Computed values

Crystal, Symmetry, Case, Method, Remark, Result
tetragonal MoSiC2, "P-4m2, tetragonal", +3% isotropic strain within the (001) plane, PBE, doubtful, strain energy per atom 17.70 meV atom⁻¹
rhombohedral Ti4CN3, "R-3m, rhombohedral", "ε_biax = +3% in the (0001) plane, all other strains zero", CHGNet 0.3.0 (machine-learned potential), -, "strain energy per atom 29.98 meV atom⁻¹; average in-plane normal stress (+ tensile, − compressive) 14.69 GPa"
monoclinic WMo2N3, "C2/m, monoclinic", sheared by +2.25% between the [001] and [010] axes, MACE-MPA-0 (machine-learned potential), -, strain energy per atom 3.177 meV atom⁻¹; σ_shear 4.545 GPa
SnZr2CGe2, I-4m2, -3% biaxial strain in the (001) plane, r2SCAN, doubtful, strain energy per atom 10.08 meV atom⁻¹
rhombohedral Zr3Si3N8, "R3, rhombohedral", "ε_biax = +2.4% in the (0001) plane, all other strains zero", PBEsol, -, "strain energy per atom 13.65 meV atom⁻¹; average in-plane normal stress (+ tensile, − compressive) 7.298 GPa"
CdHgSe2, P-4m2, -1% biaxial strain in the (001) plane, PBE+D3(BJ), -, "strain energy per atom 0.632 meV atom⁻¹; average in-plane normal stress (+ tensile, − compressive) -0.357 GPa"
tetragonal SiGe3, "P-4m2, tetragonal", "ε_biax = -3% in the (001) plane, all other strains zero", revPBE, doubtful: it includes the strain energy of another functional's geometry, strain energy per atom 58.84 meV atom⁻¹
SiO2, P6322, +1.5% biaxial strain in the (11-20) plane, CHGNet 0.3.0 (machine-learned potential), -, "strain energy per atom 3.633 meV atom⁻¹; average in-plane normal stress (+ tensile, − compressive) 2.410 GPa"
orthorhombic Pb3CdSn2S6, "Cmmm, orthorhombic", +1.5% isotropic strain within the (100) plane, r2SCAN, -, "strain energy per atom 4.487 meV atom⁻¹; average in-plane normal stress (+ tensile, − compressive) 1.899 GPa"
orthorhombic Sc6InN7, "Immm, orthorhombic", -4.5% axial strain along [010] at fixed cross-section, PET-MAD-S 1.6 (machine-learned potential), -, strain energy per atom 33.98 meV atom⁻¹; tension-positive uniaxial stress -22.97 GPa
galena (PbS), Fm-3m, -1% biaxial strain in the (001) plane, PET-OMat-S (machine-learned potential), -, "strain energy per atom 2.335 meV atom⁻¹; average in-plane normal stress (+ tensile, − compressive) -1.430 GPa"
4H-carborundum, -, +1% [0001] uniaxial strain, EDIP (force field), -, strain energy per atom 1.300 meV atom⁻¹; tension-positive uniaxial stress 4.041 GPa